Simulation summary

crystal	symmetry	theory	V_zz at the Ta nucleus [×10²¹ V/m²]	η of the EFG at Ta	magnitude of the Ta quadrupole coupling constant [MHz]	highest NQR transition frequency for Ta [MHz]	V_zz at the Ge nucleus [×10²¹ V/m²]	η of the EFG at Ge
Ta4Fe7Ge6	Im-3m	r2SCAN meta-GGA	37.8	0.02	2897	621	3.28	0.17